Calculated properties

compound	system	theory	remark	result
bare TiN(100)	reaction Mo(NtBu)2(NMe2)2 → Mo(NtBu)2(NMe2)* + NMe2* (Mo(NtBu)2(NMe2)2 = bis(tert-butylimido)bis(dimethylamido)molybdenum) at a full inhibitor layer of bis(dimethylamino)dimethylsilane (bound by SiMe2(NMe2)2 → SiC4H12N* + C2H6N*; 1.1 per nm²), less one molecule per cell,, 1.78 nm² cell	rev-vdW-DF2//r2SCAN+rVV10	not checked against measurements; an unconfirmed saddle	transition-state energy (relative to the separated reactants) -1.25 eV; activation barrier (from the adsorbed state) 1.65 eV; shift of the transition-state energy by the inhibitor (inhibited less uninhibited surface, each at its best site) 0.93 eV
clean W(110)	reaction [C3H9O3Si]* + HfCp(NMe2)3 → NMe2* + [C3H9O3Si]Hf(C5H5)(NMe2)2* (HfCp(NMe2)3 = (cyclopentadienyl)tris(dimethylamido)hafnium) at a full inhibitor layer of trimethoxy(phenyl)silane (bound by SiPh(OMe)3 → SiC9H13O3* + ½ H2; 1.3 per nm²), 1.48 nm² cell	r2SCAN+rVV10	not checked against measurements	transition-state energy (relative to the separated reactants) 1.23 eV; activation barrier (from the adsorbed state) 2.41 eV